formula  symmetry  theory  result
SnCuAg$_{2}$Se$_{3}$S  Cm  r2SCAN+rVV10  density of states at the Fermi energy including spin-orbit interaction 0.57 per eV per atom
AuPd$_{2}$Mn  Fm$\bar{3}$m  r2SCAN  density of states at the Fermi energy including spin-orbit interaction 0.24 per eV per atom
AuCu$_{3}$Y$_{2}$  Imm2  r2SCAN  density of states at the Fermi energy including spin-orbit interaction 0.50 per eV per atom
Sr2HfTaO6  Fm-3m  r2SCAN  density of states at the Fermi energy including spin-orbit interaction 0.20 per eV per atom
Mn$_{4}$VTa$_{5}$  P4/mmm  r2SCAN  density of states at the Fermi energy including spin-orbit interaction 0.42 per eV per atom; cohesive energy with SOC 5.63 eV per atom
CsPdPu2S4  Cmcm  r2SCAN  density of states at the Fermi energy including spin-orbit interaction 0.78 per eV per atom
SnMn$_{2}$Te$_{4}$  Pnma  r2SCAN+rVV10  density of states at the Fermi energy including spin-orbit interaction 0.05 per eV per atom
Zr$_{3}$CTe$_{3}$  P2$_{1}$/m  r2SCAN  density of states at the Fermi energy including spin-orbit interaction 0.27 per eV per atom
RbHPo  Amm2  r2SCAN+rVV10  density of states at the Fermi energy including spin-orbit interaction 0.48 per eV per atom
Au$_{4}$Rh  I4/m  r2SCAN  density of states at the Fermi energy including spin-orbit interaction 0.49 per eV per atom
Sc3As2Te  I4/mmm  r2SCAN  density of states at the Fermi energy including spin-orbit interaction 0.32 per eV per atom
Pt$_{2}$La$_{3}$Ge$_{4}$  C2/m  r2SCAN  density of states at the Fermi energy including spin-orbit interaction 0.45 per eV per atom
Pt$_{9}$MnGe$_{2}$  P4/mmm  r2SCAN  density of states at the Fermi energy including spin-orbit interaction 0.49 per eV per atom
PtRb$_{2}$I$_{5}$  Cmmm  r2SCAN+rVV10  density of states at the Fermi energy including spin-orbit interaction 0.09 per eV per atom
PtCe$_{2}$Si$_{2}$  C2/m  r2SCAN  density of states at the Fermi energy including spin-orbit interaction 0.94 per eV per atom
Bi$_{3}$CuGd$_{5}$  P6$_{3}$/mcm  r2SCAN+rVV10  density of states at the Fermi energy including spin-orbit interaction 0.36 per eV per atom
CoPt12Sn3  P4/mmm  r2SCAN  density of states at the Fermi energy including spin-orbit interaction 0.55 per eV per atom
Ba2Ir2Zn  Immm  r2SCAN  density of states at the Fermi energy including spin-orbit interaction 0.49 per eV per atom
PaIrSi2  Cmcm  r2SCAN  density of states at the Fermi energy including spin-orbit interaction 0.69 per eV per atom
Pt$_{3}$Pd$_{2}$Fe$_{4}$  C2/m  r2SCAN  density of states at the Fermi energy including spin-orbit interaction 0.66 per eV per atom
PtAg$_{2}$O$_{4}$  C2/m  r2SCAN  density of states at the Fermi energy including spin-orbit interaction 0.25 per eV per atom
Ga$_{7}$Ir$_{5}$Y$_{6}$  P6$_{3}$/mcm  r2SCAN  density of states at the Fermi energy including spin-orbit interaction 0.46 per eV per atom
Ta2GeC  R3m  r2SCAN  density of states at the Fermi energy including spin-orbit interaction 0.23 per eV per atom
LaTaIr2Al  I-4m2  r2SCAN  density of states at the Fermi energy including spin-orbit interaction 0.93 per eV per atom; cohesive energy with SOC 6.38 eV per atom